Simulation summary

## monoclinic hafnia (space group P2₁/c), silicon–strontium complex (Si_Hf–Sr_Hf)
DFT (r2SCAN) results
remark: the host may rearrange around Si_Hf–Sr_Hf(0)
metastable (0/-1) CTL above the VBM: 0.77 eV